Calculated properties

1. gas-phase EI fragmentation WCl5(NiPr2) + e⁻ → [WCl4(NiPr2)]⁺ + Cl + 2e⁻: ωB97M-V//ωB97X-D3(BJ) (remark: not checked against measurements) thermochemical threshold energy at 0 K 9.34 eV
2. the gas-phase dissociative ionization e⁻ + MnCp(CO)2(N2) → MnCp(CO)(N2)⁺ + CO + 2 e⁻: PBE0-D3(BJ)//ωB97X-D3(BJ) (remark: a ground state's spin is unsure) thermochemical threshold energy at 0 K 8.02 eV